Simulation summary

compound  space group  system  functional  γ_surf [J/m2]
orthorhombic KBaAsO4(100) surface  No. 62  top layer K, then O, 2 O, As and BaO  r²SCAN  0.6
LaCr2Si2C  P4/mmm  (001) surface, ending in half a plane of La over Si  r²SCAN  1.5
cubic Mg2RhPt(111) surface  No. 225  top layer a half-occupied layer of Rh, then Mg  r²SCAN  2.0
orthorhombic LaCrS3(001) surface  No. 62  top layer S, then La  r²SCAN  0.8
monoclinic Tm2Al3Si2(11-2) surface  No. 12  top layer Si, then Tm2Al3  r²SCAN  1.2
In5As3S3  Pmm2  (110) surface, ending in half a plane of In over S  r²SCAN+rVV10  0.7
Pb6CdTeO10  C2221  (011) surface, ending in O (out of CdO) over 2 Pb (out of Pb2O2), 2 O (out of Pb2O2), PbO, Cd (out of CdO) and O  r²SCAN  0.5
ErZnTl  P63/mmc  (20-23) surface, ending in half a plane of Er over Zn  r²SCAN  1.1
orthorhombic Ca4Mn2O7(001) surface  No. 64  top layer O, then Ca2MnO2  r²SCAN+U  0.8
orthorhombic Ca2BiVO6(110) surface  No. 36  top layer O, then CaO  r²SCAN  0.7
rhombohedral Y3IrO6(14-50) surface  No. 148  top layer YO2, then YIrO2  r²SCAN  1.8
orthorhombic SmAuAl(100) surface  No. 62  top layer Sm, then Al  r²SCAN  1.3
triclinic C18H10Cl8CuF4N2S2(01-1) surface  No. 2  top layer H, then Cl  r²SCAN+rVV10  0.1
hexagonal Hf2S(10-10) surface  No. 194  top layer a half-occupied layer of S, then Hf  r²SCAN  1.8
rhombohedral ordered Mg0.2Cd0.8S(11-20) surface  No. 160  top layer MgCd4S5, then MgCd4S5  r²SCAN+rVV10  0.6
Mg5Rh  C2/m  (20-1) surface, ending in half a plane of Mg over Mg and Mg  r²SCAN  0.8
MnP-type FeAs  Pnma  (001) surface, ending in As over Fe  r²SCAN  1.3
Sb3O4Cl  P2/c  (110) surface, ending in Sb over O  r²SCAN  0.2
monoclinic SrPt2S4(010) surface  No. 11  top layer a half-occupied layer of PtS2, then SrPtS2  r²SCAN  0.9
orthorhombic BaVO3Cl(100) surface  No. 62  top layer Ba, then O  r²SCAN  0.5
orthorhombic TaW(001) surface  No. 74  top layer W, then Ta  r²SCAN  3.1
orthorhombic LaRh2Sn4(001) surface  No. 62  top layer Sn, then Rh (out of RhSn), a half-occupied layer of La, Sn (out of RhSn), Sn, Sn and 2 Rh  r²SCAN  1.1
rhombohedral LiHF2(10-14) surface  No. 166  top layer F, then LiH  r²SCAN  0.5
Sr4Sn3O10  I4/mmm  (001) surface, ending in O over Sr  r²SCAN  0.9